Crystal & Case & Method & Remark & Initial-state O 1s binding-energy shift (relative to its element's mean in the defect-free film) [eV] & Initial-state O 1s binding-energy shift (relative to the same atom without the defect) [eV] \\
\hline
a-In–Ga–Zn–O with cation ratio In:Ga:Zn = 3:1:2 & O atom (bonded to 2 In and 2 Zn; to 2 In and 1 Zn without the defect; 3.80 Å from the defect) at an O vacancy (charge 0; the missing O was bonded to 2 In, 1 Ga and 1 Zn; nearest metals In at 1.7 Å, Ga at 1.8 Å, In at 2.7 Å, Zn at 2.7 Å and Ga at 3.6 Å) & DFT-r2SCAN & not checked against measurements; a learned potential made the glass; with the core hole its sign may differ & -0.15 & 0.28 \\
amorphous Ga-Zn oxide (Ga:Zn = 5:1) & O atom (bonded to 2 Ga and 1 Zn; 3.34 Å from the defect) at an O vacancy (charge +2; the missing O was bonded to 3 Ga; nearest metals Ga at 2.2 Å, Ga at 2.5 Å, Ga at 2.6 Å, Ga at 3.1 Å and Zn at 3.1 Å) & DFT-r2SCAN & not checked against measurements; a learned potential made the glass; without the cell's charged background, about 0.2 eV higher per unit of positive charge; with the core hole its sign may differ & 0.36 & 0.45 \\
non-crystalline Ga-Zn oxide of metal composition Ga:Zn = 1:1 & O atom (bonded to 2 Ga and 1 Zn; 3.61 Å from the defect) at an O vacancy with one H 2.5 Å away (charge -1; as H on metal; the missing O was bonded to 1 Ga and 2 Zn; the metals nearest to the vacant site are Ga at 1.6 Å, Zn at 1.7 Å, Zn at 2.2 Å, Ga at 2.9 Å and Ga at 3.3 Å) & DFT-r2SCAN & not checked against measurements; a learned potential made the glass; metals trap two of the electrons; without the cell's charged background, about 0.2 eV higher per unit of positive charge; with the core hole its sign may differ & -0.09 & -0.28 \\
a-In–Ga–Zn–O with cation ratio In:Ga:Zn = 3:1:1 & O atom (neighbours Ga at 1.80 Å (which has 4 O), In at 2.04 Å (5 O), In at 2.32 Å (6 O); 3.34 Å from the defect) at an O vacancy holding one H (charge -1; as H on metal; the missing O was bonded to 2 In and 2 Zn; nearest metals Zn at 1.7 Å, In at 2.2 Å, Zn at 2.3 Å, In at 2.6 Å and Zn at 3.7 Å) & DFT-r2SCAN & not checked against measurements; a learned potential made the glass; it may ionize in a larger cell; metals trap two of the electrons, and in HSE06 such forms are almost never as stable as charge +1; without the cell's charged background, about 0.2 eV higher per unit of positive charge; with the core hole its sign may differ & -0.32 & -0.84 \\
a-In–Ga–Zn–O with cation ratio In:Ga:Zn = 2:1:3 & O atom (bonded to 1 In, 1 Ga and 2 Zn; 2.44 Å from the defect) at an O vacancy holding two H (charge 0; as two H on metals; the missing O was bonded to 3 In and 1 Zn; nearest metals In at 2.0 Å, In at 2.1 Å, Zn at 2.5 Å, In at 2.6 Å and Zn at 3.2 Å) & DFT-r2SCAN & not checked against measurements; a learned potential made the glass; with the core hole its sign may differ & 0.13 & 0.32 \\
non-crystalline In-Zn oxide of metal composition In:Zn = 5:1 & O atom (bonded to 3 In; 2.99 Å from the defect) at interstitial H (charge -1; as a hydroxyl; nearest metals In at 2.7 Å, In at 2.7 Å, In at 2.9 Å, In at 3.3 Å and In at 3.3 Å) & DFT-r2SCAN & not checked against measurements; a learned potential made the glass; metals trap two of the electrons, and in HSE06 such forms are almost never as stable as charge +1; includes a lasting rearrangement of the glass; without the cell's charged background, about 0.2 eV higher per unit of positive charge; with the core hole its sign may differ & -0.64 & -0.24 \\
amorphous In-Ga-Zn oxide (In:Ga:Zn = 2:3:1) & O atom (bonded to 2 In and 2 Ga; 2.85 Å from the defect) at an O vacancy (charge 0; the missing O was bonded to 1 In and 2 Ga; nearest metals Ga at 1.6 Å, Ga at 1.6 Å, In at 2.3 Å, Ga at 3.5 Å and Ga at 3.8 Å) & DFT-r2SCAN & not checked against measurements; a learned potential made the glass; with the core hole its sign may differ & -0.13 & 0.01 \\
amorphous Ga-Zn oxide (Ga:Zn = 1:2) & O atom (bonded to 1 Ga and 3 Zn; 3.25 Å from the defect) at interstitial H (charge +1; as a hydroxyl; nearest metals Zn at 2.3 Å, Zn at 2.5 Å, Ga at 2.6 Å, Zn at 2.8 Å and Ga at 2.9 Å) & DFT-r2SCAN & not checked against measurements; a learned potential made the glass; includes a lasting rearrangement of the glass; without the cell's charged background, about 0.2 eV higher per unit of positive charge; with the core hole its sign may differ & 0.37 & -0.07 \\